According to HISS, LaAu4ZnIn (space group I-4m2) (on the lattice of SrAu4ZnIn) has a density of states within about 0.2 eV of the Fermi level of 0.349 states/eV per atom.
At the PBEsol+D3(BJ) level, AgCu2I4 (space group P-42m) shows a density of states within about 0.2 eV of the Fermi level of 0.822 states/eV per atom.
According to MS0, VPtGa (space group P63/mmc) (remark: not the ground state; doubtful) has a density of states within about 0.2 eV of the Fermi level of 0.930 states/eV per atom.
At the DFT-PBEsol level, HfTiCN (space group R3m) (at the lattice parameters of VTiCN) shows a density of states within about 0.2 eV of the Fermi level of 0.246 states/eV per atom, a mean Fermi velocity of 7.790 10⁵ m/s, a Drude plasma energy (mean over directions) of 6.988 eV, a Drude plasma energy (in the basal plane) of 6.878 eV, a Drude plasma energy (along c) of 7.203 eV and a resistivity times mean free path, ρλ (mean over directions) of 8.466 10⁻¹⁶ Ω m².
According to DFT (r2SCAN), LaAl2Si2 (space group P-3m1) has a density of states within about 0.2 eV of the Fermi level of 0.365 states/eV per atom.
At the rMS-RPBEl level, WZnAl2 (space group I-4m2) (at 15 GPa) shows a density of states within about 0.2 eV of the Fermi level of 0.121 states/eV per atom.
At the hybrid DFT (HSE06) level, Ti2Ta2C3 (space group C2/m) (on the lattice of Cr2Ta2C3) shows a density of states within about 0.2 eV of the Fermi level of 0.159 states/eV per atom.
At the DFT-PBEsol level, HgZnSi2Bi4 (space group I-4) shows a density of states within about 0.2 eV of the Fermi level of 0.089 states/eV per atom, a shear modulus (Hill average) of 17.00 GPa, a Young's modulus (Hill average) of 45.17 GPa, an elastic constant C11 of 59.33 GPa, an elastic constant C12 of 36.49 GPa and an elastic constant C13 of 36.65 GPa.
At the MS2 level, B2 RuSi shows a density of states within about 0.2 eV of the Fermi level of 0.116 states/eV per atom.
According to DFT (r2SCAN), SrAu2CuGe (space group Imm2) has a density of states within about 0.2 eV of the Fermi level of 0.386 states/eV per atom, a Drude plasma energy (mean over directions) of 4.757 eV and a resistivity times mean free path, ρλ (mean over directions) of 15.98 10⁻¹⁶ Ω m².
According to DFT (r2SCAN), CSi3Ge4 (space group R3m) has a density of states within about 0.2 eV of the Fermi level of 0.051 states/eV per atom.
At the r2SCAN+rVV10 level, Sc2Ir3Ga (space group R-3m) (at the lattice parameters of Y2Ir3Ga) shows a density of states within about 0.2 eV of the Fermi level of 0.671 states/eV per atom.